| compound | space group | case | method | result |
|---|---|---|---|---|
| Li3Ag2HgAt6 | P31m, No. 157 | - | r2SCAN meta-GGA | DOS within ~0.4 eV of EF 0.226 states/eV per atom |
| Au2Ag2In3Sn5 | Fmm2 | - | r2SCAN+SOC | DOS within ~0.4 eV of EF 0.357 states/eV per atom; enthalpy of mixing ΔH_mix from the P4/mmm end members AuAgIn4 and AuAgSn4 -9.349 meV atom⁻¹ |
| Ta4Nb4NiPd3 | I4mm, No. 107 | - | optB88-vdW | DOS within ~0.4 eV of EF 0.789 states/eV per atom |
| MnFeAgAl3 | I4/mmm, No. 139 | - | PBEsol+SOC | DOS within ~0.4 eV of EF 0.718 states/eV per atom; highest spin magnetic moment among all atomic sites 1.858 μ_B; largest absolute orbital contribution to an atom's magnetic moment 0.034 μ_B |
| Ca8CoPt | Fm-3m | - | DFT (PBEsol) | DOS within ~0.4 eV of EF 0.776 states/eV per atom; arithmetic mean of the Voigt and Reuss shear moduli 16.04 GPa; VRH Young's modulus 40.66 GPa; max. Γ phonon freq. (computed cell) 239.2 cm⁻¹; Voigt-Reuss-Hill Poisson ratio ν_VRH 0.267; polycrystalline P-wave velocity 4.210 km s⁻¹ |
| γ′-TaCo3 | - | - | DFT (PBEsol) | DOS within ~0.4 eV of EF 1.059 states/eV per atom; max. Γ phonon freq. (computed cell) 288.7 cm⁻¹ |
| Hf2NbRh6Zn3 | Immm | -2.25% uniaxial strain along [010], other dimensions held | DFT-LDA | DOS within ~0.4 eV of EF 0.449 states/eV per atom |
| Cu3Pt | Pm-3m, No. 221 | - | BEEF-vdW | DOS within ~0.4 eV of EF 0.442 states/eV per atom |
| Nb2VWAl2 | C2/m, No. 12 | - | DFT (PBEsol) | DOS within ~0.4 eV of EF 0.778 states/eV per atom; max. Γ phonon freq. (computed cell) 516.9 cm⁻¹; enthalpy of mixing ΔH_mix from the Imma end members NbVAl and NbWAl -14.08 meV atom⁻¹ |
| Sr2Ni3AuZn4 | Amm2, No. 38 | - | HSE06 hybrid DFT | DOS within ~0.4 eV of EF 0.369 states/eV per atom; max. Γ phonon freq. (computed cell) 202.5 cm⁻¹ |
| Zr2VW | R-3m, No. 166 | - | optB86b-vdW | DOS within ~0.4 eV of EF 1.390 states/eV per atom; highest spin magnetic moment among all atomic sites 1.794 μ_B |
| MnPb2 | I4/mcm, No. 140 | on the lattice of MnSn2 | HSE06 hybrid DFT | DOS within ~0.4 eV of EF 0.445 states/eV per atom; DOS spin polarization near EF -21.18 %; max. Γ phonon freq. (computed cell) 222.5 cm⁻¹; highest spin magnetic moment among all atomic sites 4.290 μ_B |
| Mo6B2Ge | P312, No. 149 | - | DFT-LDA | DOS within ~0.4 eV of EF 0.588 states/eV per atom; enthalpy of mixing ΔH_mix from the P-31m end members Mo2Ge and Mo2B 181.6 meV atom⁻¹ |
| Y2Ga2Se | C2/m, No. 12 | - | HSE06 hybrid DFT | DOS within ~0.4 eV of EF 0.198 states/eV per atom |
| CaLa3Al8 | P3m1, No. 156 | - | HSEsol | DOS within ~0.4 eV of EF 0.501 states/eV per atom |
| Sn3Ge5 | P-43m, No. 215 | - | HSE06 hybrid DFT | DOS within ~0.4 eV of EF 0.048 states/eV per atom; enthalpy of mixing ΔH_mix with respect to pure Fd-3m germanium and Fd-3m tin 47.21 meV atom⁻¹ |
| Co8SiGe | P4/m, No. 83 | - | r2SCAN meta-GGA | DOS within ~0.4 eV of EF 0.759 states/eV per atom; DOS spin polarization near EF -56.67 %; max. Γ phonon freq. (computed cell) 313.9 cm⁻¹; highest spin magnetic moment among all atomic sites 1.722 μ_B; enthalpy of mixing ΔH_mix from the I4/m end members Co4Si and Co4Ge 0.152 meV atom⁻¹ |
| SrRuP | P4/nmm | - | DFT (PBEsol) | DOS within ~0.4 eV of EF 0.565 states/eV per atom |
| CdPbGeO4 | Pmc21 | -0.8% biaxial strain in the (100) plane | r2SCAN meta-GGA | DOS within ~0.4 eV of EF 0.096 states/eV per atom; E_strain 0.731 meV atom⁻¹; average in-plane normal stress (+ tensile, − compressive) -1.020 GPa |
| Ca2NiRh | Immm, No. 71 | - | DFT (PBEsol) | DOS within ~0.4 eV of EF 0.533 states/eV per atom; max. Γ phonon freq. (computed cell) 244.8 cm⁻¹ |
| La3YGePTe2 | Pm, No. 6 | - | DFT (PBEsol) | DOS within ~0.4 eV of EF 0.334 states/eV per atom; max. Γ phonon freq. (computed cell) 252.6 cm⁻¹; enthalpy of mixing ΔH_mix from the P2/m end members La4GePTe2 and Y4GePTe2 16.57 meV atom⁻¹ |
| Ga5AlN4As2 | P3m1, No. 156 | - | DFT-LDA | DOS within ~0.4 eV of EF 0.118 states/eV per atom |
| VWN2 | P-62m | - | r2SCAN meta-GGA | DOS within ~0.4 eV of EF 0.495 states/eV per atom; arithmetic mean of the Voigt and Reuss shear moduli 248.5 GPa; VRH Young's modulus 612.8 GPa; max. Γ phonon freq. (computed cell) 690.7 cm⁻¹; Voigt-Reuss-Hill Poisson ratio ν_VRH 0.233; polycrystalline P-wave velocity 7.848 km s⁻¹ |
| Co2Ge | Fm-3m, No. 225 | - | r2SCAN meta-GGA | DOS within ~0.4 eV of EF 1.325 states/eV per atom |